Simulation summary

crystal; system; functional; remark; result
C at the Cu(111)/bcc Ta(110) coincidence interface; interfacial solute density of one atom per 0.78 nm², 14:10 surface cells in coincidence at 10.2°, tantalum layer strained by 3.1% and -2.7%; RPBE; "the same calculation in r2SCAN missed its lab check; an idealized interface, with no sites tried inside the Ta; the conductor would break within itself first"; Rice-Wang change in the work of separation per solute atom (negative if embrittling) (solute on the Ta fracture surface) -0.55 eV
Mn at the coherent interface of Rh(111) with Ru(0001); one solute atom per 0.75 nm², matched at 1:1 surface cells, rotated by 0°, Ru strained by -0.6% and -0.6%; RPBE; "the same calculation in r2SCAN missed its lab check; an idealized interface, with no sites tried inside the Ru; the conductor would break within itself first"; Rice-Wang change in the work of separation per solute atom (negative if embrittling) (solute on the Ru fracture surface) 0.82 eV
P at the Σ13 (31-40) symmetric tilt grain boundary about [0001] in hcp Ru; one segregated atom for every 0.83 nm² of boundary; RPBE; "only its sign in r2SCAN was checked against measurements; the host has moments that may be an artifact"; Rice-Wang change in the work of separation per solute atom (negative if embrittling) (solute at its most stable site on either fracture surface) -1.00 eV
Sn at the Σ7 (321)[-111] symmetric tilt grain boundary in fcc Au; one solute atom per 0.95 nm²; DFT (PBEsol); only its sign in r2SCAN was checked against measurements; Rice-Wang change in the work of separation per solute atom (negative if embrittling) (solute at its most stable site on either fracture surface) -0.60 eV